Calculated properties

amorphous InGaZnO4 generated with a cooling rate of 270 K/ps, O atom (neighbours Ga at 1.85 Å (which has 4 O), Zn at 1.91 Å (4 O), Zn at 1.97 Å (4 O)), pristine, quenched model 1, 1 eV broadening, energies calibrated against the measured ZnO peak by r2SCAN with a full core hole (remark: such values missed their lab check; a learned potential made the glass) → oxygen K-edge XAS onset (0.25 Mb cross-section threshold) 531.71 eV, centre of gravity of the oxygen K-edge X-ray absorption spectrum over 528–548 eV 538.40 eV, O K-edge XANES peak energy (peak 1 of 2) 535.6 eV, O K-edge photoabsorption peak location (no. 2 of 2) 540.8 eV